Calculations on rhombohedral Bi2Se3 (R-3m) with PBE+D3(BJ) yield a frequency of the lowest Γ-point optical mode (negative values denote imaginary frequencies) of 43.59 cm-1.
Calculations on TaSiC2 (R3m) with GGA-PBE yield a density of states within about 0.2 eV of the Fermi energy of 0.388 states/eV per atom and a Fermi-surface average of v<sub>F</sub> of 3.654 10⁵ m/s.
Experimentally, NV (Fm-3m) has a = 4.129 Å (fcc) and a density of 6.1 g/cm³ (face-centred cubic). With DFT-LDA, we obtain for NV (Fm-3m) an a-axis lattice constant of 4.047 Å, a ρ<sub>calc</sub> of 6.508 g/cc and a mean nearest-neighbor separation of 2.023 Å.
With DFT-LDA, we obtain for Cu<sub>2</sub>Pt (P-3m1) (remark: doubtful) a Fermi-surface average of v<sub>F</sub> of 8.344 10⁵ m/s.
With GGA-PBE, we obtain for HfN<sub>3</sub>Nb<sub>2</sub> (Immm) a heat of formation of -1.32 eV/atom.
Calculations on Na<sub>2</sub>O<sub>8</sub>ScTa<sub>2</sub> (P4/mmm) with MACE-MPA-0 (machine-learned potential) yield a heat of formation of -2.38 eV/atom.
With GFN1-xTB (tight binding), we obtain for ordered Sn<sub>0.5</sub>Si<sub>2.5</sub>Ge<sub>2</sub>C (Cm) (uniaxially strained by +2.4% along [100], zero transverse strain) a density of states within about 0.4 eV of the Fermi energy of 0.099 states/eV per atom, a total energy per atom referenced to zero strain of 4.411 meV atom⁻¹ and a uniaxial stress (+ tensile, − compressive) of 3.047 GPa.
With GGA-PBE, we obtain for AsTa (P-6m2) a density of states within about 0.2 eV of the Fermi energy of 0.150 states/eV per atom and a Fermi-surface average of v<sub>F</sub> of 3.834 10⁵ m/s.
Measurements on PbTe (Fm-3m) find a smallest direct gap of 0.32 eV (rocksalt, 300 K). Calculations on rock-salt PbTe with B3LYP yield a calculated minimum direct energy gap of 1.754 eV.
Calculations on AgLiNbO<sub>6</sub>Ta (R3) (+2% uniaxial deformation along [0001]) with MACE-MPA-0 (machine-learned potential) yield a total energy per atom referenced to zero strain of 2.197 meV atom⁻¹ and a uniaxial stress (+ tensile, − compressive) of 2.963 GPa.
With r2SCAN+D3(BJ), we obtain for AlN<sub>4</sub>Sc<sub>2</sub>Y (I4/mmm) (remark: without LO-TO splitting) a top zone-centre optical mode of 562 cm-1.
With r2SCAN meta-GGA, we obtain for trigonal K<sub>1.5</sub>Na<sub>0.5</sub>SeO<sub>4</sub> (+1.5% uniaxial deformation along [1-100]) an average transverse strain of -0.316 %.
Calculations on O<sub>6</sub>Pb<sub>2</sub>ScTa (Pmm2) with GGA-PBEsol (remark: doubtful: it includes the strain energy of another functional's geometry) yield a heat of formation of -2.38 eV/atom.
Calculations on Ca2MnFeSi2 (P-4m2) with GGA-PBEsol yield a density of states within about 0.2 eV of the Fermi energy of 0.648 states/eV per atom, a spin polarization around the Fermi energy of -12.82 % and a maximum site-projected spin moment of 2.065 μB.
With mBJ, we obtain for Mg2Ge2N3Cl3 (R3) (+3.6% biaxial strain in the (10-10) plane, other dimensions held) a calculated minimum direct energy gap of 2.829 eV.
With DFT-LDA, we obtain for CoNi<sub>4</sub>Si<sub>10</sub> (R-3m) (-1.2% (0001) biaxial strain) an atomic volume of 12.5 A^3/atom.
Calculations on Cd<sub>2</sub>MnTe<sub>3</sub> (Cm) (+3% uniaxial deformation along [010]) with PBEsol+U yield a maximum site-projected spin moment of 4.491 μB.
In experiments on O3PbTi (tetragonal, P4mm), the density is 7.999 g/cm³ (single crystal). With r2SCAN meta-GGA, we obtain for O<sub>3</sub>PbTi (Amm2) a ρ<sub>calc</sub> of 8.004 g/cc, a mean nearest-neighbor separation of 1.989 Å, an a-axis lattice constant of 3.908 Å, a lattice constant b of 5.621 Å, a lattice parameter c of 5.725 Å and a mean distance d<sub>avg</sub> of the 6 nearest atoms from the Ti site of 2.001 Å.
With DFT-LDA, we obtain for ordered SnS<sub>0.875</sub>Se<sub>0.125</sub> (Fmm2) (remark: doubtful: it includes the strain energy of another functional's geometry) a heat of formation of -0.52 eV/atom.
Calculations on PbSiTi<sub>2</sub> (P-6m2) with DFT-LDA yield a density of states within about 0.2 eV of the Fermi energy of 0.583 states/eV per atom and a Fermi-surface average of v<sub>F</sub> of 2.788 10⁵ m/s.
With LAK, we obtain for Ni<sub>3</sub>PtSi<sub>4</sub> (Pmc2<sub>1</sub>) a density of states within about 0.4 eV of the Fermi energy of 0.257 states/eV per atom.
Calculations on CaP<sub>2</sub>Zn<sub>2</sub> (P-3m1) (-0.75% (11-20) biaxial strain) with HSE06@PBE yield a calculated minimum direct energy gap of 1.889 eV.
With GGA-PBE, we obtain for InGaAsSb (P3m1) (-3.6% biaxial strain in the (0001) plane, other dimensions held) a density of states within about 0.2 eV of the Fermi energy of 0.147 states/eV per atom, a total energy per atom referenced to zero strain of 27.47 meV atom⁻¹ and an average in-plane stress (tensile positive) of -4.274 GPa.
Calculations on CoFe<sub>2</sub>Ni (Pmmm) with MACE-MPA-0 (machine-learned potential) (remark: without LO-TO splitting) yield a top zone-centre optical mode of 223 cm-1.